First-principles data

Compound & Functional & Remark & ΔE relative to the WZ phase [meV/atom] \\
\hline
B1 ZnO & r2SCAN+D3(BJ) & doubtful: it includes the strain energy of another functional's geometry & 92.57 \\